Calculated properties

RPBE on r2SCAN geometries gives dissolved Na in HfC (Fm-3m) (rich limits set by the pure elements or spontaneous vacancies, ignoring other compounds) (remark: not checked against measurements) a Q_int (equilibrium, Hf-rich, from the most stable site) of 3.77 eV and a Q_int (equilibrium, C-rich, from the most stable site) of 4.89 eV.

r2SCAN gives Ni solute in niobium nitride (P-6m2, #187) (element-rich limits at μi = μi(pure element) or where a vacancy formation energy reaches zero, other compounds neglected) (remark: not checked against measurements) a Q_int (equilibrium, Nb-rich, from the most stable site) of 6.24 eV and a Q_int (equilibrium, N-rich, from the most stable site) of 8.89 eV.

optB86b-vdW on r2SCAN geometries predicts that Os solute in zirconium disilicide (Cmcm, #63) (element-rich limits at μi = μi(pure element) or where a vacancy formation energy reaches zero, other compounds neglected) (remark: not checked against measurements) has a Q_int (equilibrium, Zr-rich, from the most stable site) of 3.65 eV and a Q_int (equilibrium, Si-rich, from the most stable site) of 3.65 eV.

r2SCAN gives Cr solute in tantalum (Im-3m, #229) (remark: this method missed its lab check) an equilibrium activation energy for diffusion by the interstitial mechanism, relative to its most stable site of 3.44 eV.

PBEsol on r2SCAN geometries predicts that Rh solute in hafnium nitride (Fm-3m, #225) (element-rich limits at μi = μi(pure element) or where a vacancy formation energy reaches zero, other compounds neglected) (remark: not checked against measurements) has a Q_int (equilibrium, Hf-rich, from the most stable site) of 6.36 eV and a Q_int (equilibrium, N-rich, from the most stable site) of 7.37 eV.

PBEsol on r2SCAN geometries gives dissolved Ti in RuSi (Pm-3m) (rich limits set by the pure elements or spontaneous vacancies, ignoring other compounds) (remark: not checked against measurements) a Q_int (equilibrium, Ru-rich, from the most stable site) of 9.35 eV and a Q_int (equilibrium, Si-rich, from the most stable site) of 8.43 eV.

optB86b-vdW on r2SCAN geometries predicts that Na solute in dititanium nitride (P4_2/mnm, #136) (element-rich limits at μi = μi(pure element) or where a vacancy formation energy reaches zero, other compounds neglected) (remark: not checked against measurements) has a Q_int (equilibrium, Ti-rich, from the most stable site) of 2.16 eV and a Q_int (equilibrium, N-rich, from the most stable site) of 4.34 eV.

RPBE on r2SCAN geometries predicts that In solute in niobium disilicide (P6_222, #180) (element-rich limits at μi = μi(pure element) or where a vacancy formation energy reaches zero, other compounds neglected) (remark: not checked against measurements) has a Q_int (equilibrium, Nb-rich, from the most stable site) of 5.58 eV and a Q_int (equilibrium, Si-rich, from the most stable site) of 4.79 eV.

PBEsol on r2SCAN geometries gives Ti solute in molybdenum monocarbide (P-6m2, #187) (element-rich limits at μi = μi(pure element) or where a vacancy formation energy reaches zero, other compounds neglected) (remark: not checked against measurements) a Q_int (equilibrium, Mo-rich, from the most stable site) of 9.05 eV and a Q_int (equilibrium, C-rich, from the most stable site) of 9.51 eV.

RPBE on r2SCAN geometries predicts that Rh solute in divanadium nitride (P-31m, #162) (element-rich limits at μi = μi(pure element) or where a vacancy formation energy reaches zero, other compounds neglected) (remark: not checked against measurements) has a Q_int (equilibrium, V-rich, from the most stable site) of 4.12 eV and a Q_int (equilibrium, N-rich, from the most stable site) of 5.39 eV.

RPBE on r2SCAN geometries predicts that dissolved Na in RhSi (Pnma) (rich limits set by the pure elements or spontaneous vacancies, ignoring other compounds) (remark: not checked against measurements) has a Q_int (equilibrium, Rh-rich, from the most stable site) of 3.80 eV and a Q_int (equilibrium, Si-rich, from the most stable site) of 3.48 eV.

optB86b-vdW on r2SCAN geometries gives dissolved Ti in IrO2 (P42/mnm) (rich limits set by the pure elements or spontaneous vacancies, ignoring other compounds) (remark: not checked against measurements; this route is in doubt) a Q_int (equilibrium, Ir-rich, from the most stable site) of 4.82 eV and a Q_int (equilibrium, O-rich, from the most stable site) of 7.66 eV.

optB86b-vdW on r2SCAN geometries gives dissolved Y in Ta4N5 (I4/m) (rich limits set by the pure elements or spontaneous vacancies, ignoring other compounds) (remark: not checked against measurements; this route is in doubt) a Q_int (equilibrium, Ta-rich, from the most stable site) of 5.16 eV and a Q_int (equilibrium, N-rich, from the most stable site) of 7.71 eV.

r2SCAN gives Co solute in zirconium carbide (Fm-3m, #225) (element-rich limits at μi = μi(pure element) or where a vacancy formation energy reaches zero, other compounds neglected) (remark: not checked against measurements) a Q_int (equilibrium, Zr-rich, from the most stable site) of 2.50 eV and a Q_int (equilibrium, C-rich, from the most stable site) of 2.01 eV.